the reaction CH3O* → CH3* + O* on Mo(111) | harmonic transition-state theory on optB88-vdW//rev-vdW-DF2 (remark: the same calculation in rev-vdW-DF2 missed its lab check on barriers) | log10 of the rate constant of the forward reaction in s⁻¹ at 200 °C: 0.3 | log10 of the rate constant of the forward reaction in s⁻¹ at 300 °C: 2.5 | log10 of the rate constant of the forward reaction in s⁻¹ at 400 °C: 4.0 | base-10 logarithm of the per-site reverse rate constant in s⁻¹ at 300 °C and unit coverages: -6.5
NHN(a) → N2(a) + H(a) on the Ru(0001) facet | harmonic transition-state theory on r2SCAN+rVV10//rev-vdW-DF2 (remark: the same calculation in rev-vdW-DF2 missed its lab check on barriers) | log10 of the rate constant of the forward reaction in s⁻¹ at 200 °C: 4.9 | log10 of the rate constant of the forward reaction in s⁻¹ at 300 °C: 6.5 | log10 of the rate constant of the forward reaction in s⁻¹ at 400 °C: 7.6 | base-10 logarithm of the per-site reverse rate constant in s⁻¹ at 300 °C and unit coverages: -2.6